DFT results

We ran r2SCAN+rVV10 on the short-circuited Pt/o-Hf₀.₅Zr₀.₅O₂/Pt heterostructure (polar Pca2_1 phase, all layers (111)-oriented) (6 cation planes thick, ordered alloy, fcc Pt strained to fit the film, abrupt single-domain model, polarization counted from cubic fluorite, with 1/2 O added for each outermost cation at its top interface, polarized away from the top interface) (remark: not checked against measurements) and found that its mean cation–anion relative polar displacement along the plane normal in the bulk is 0.17 Å.